Within GGA-PBEsol, the (100) surface of PuRu2Si2 in I4/mmm (6.1 Å film) is found to have a work function of 4.34 eV.
Within r²SCAN+rVV10, a sheet of AgHS in Aem2 (1 layer) is found to have an electron affinity of 3.34 eV.
Se substituting for Br in ordered ScSBr₀.₅I₀.₅ in Pmm2 (substituted fraction x = 1/4) was studied in B1WC, where its calculated widest gap near the Fermi level equals 1.386 eV, its calculated gap between filled and empty levels equals 0.997 eV, its net spin moment of the cell equals 1 μB and its largest spin moment on one atom equals 0.484 μB.
A neutral Ni-site vacancy in Hf₂NiSi₂ in C2/m (simulation box of 30 atoms) was studied in r2SCAN meta-GGA (remark: doubtful: the average over energy may be far from the value at the Fermi level itself, and can even change the other way), where its density of states within about 0.4 eV of the Fermi level equals 0.455 states/eV per atom.